Computed values

* TaTiBiO6 in P-31c: r²SCAN Ti quadrupolar coupling constant CQ (absolute value) 3.02 MHz, highest Ti NQR frequency 0.647 MHz, electric field gradient Vzz at Ta 7.83 ×10²¹ V/m², asymmetry parameter of the electric field gradient at Ta 0.00, Ta quadrupolar coupling constant CQ (absolute value) 600 MHz, highest Ta NQR frequency 129 MHz